formula	space group	functional	valence split off energy [eV]	valence spin splitting [meV]	valence spin splitting coefficient α [eV Å]	conduction spin splitting [meV]	conduction spin splitting coefficient α [eV Å]
AgGaTeSe	I212121	r²SCAN + SOC	0.48	28	0.51	0.00	0.09
K2AcIO6	Fm-3m	r²SCAN + SOC	0.018	0.00	0.00	0.00	0.00